Simulation summary

Crystal; Space group; Method; Refractive index n (λ → ∞); Electronic dielectric constant; Real refractive index (589 nm); Static electronic birefringence; Birefringence at a wavelength of 589 nm; Optical absorption edge at 1 μm⁻¹ (direct transitions only) [eV]
NaCuUSe3; Cmcm, No. 63; r2SCAN shifted to the HSE06 gap; 2.50; 6.27; 2.77; 0.308; 0.538; 2.34
LaAgGeTe3; P2_1/m, No. 11; r2SCAN+rVV10 shifted to the HSE06 gap; 3.62; 13.1; 4.82; 0.222; 0.569; 1.70